DFT results

| formula | space group | system | functional | remark | result |
|---|---|---|---|---|---|
| GeAl2HfO6 | P4/mmm | - | WC | doubtful: it includes the strain energy of another functional's geometry | ΔE_f -2.4 eV/atom |
| hafnium molybdenum nitride (Hf3MoN4) | Pmn21 | +1.6% [001] uniaxial strain | DFT (LDA) | - | cell volume per atom 11 Å^3/atom |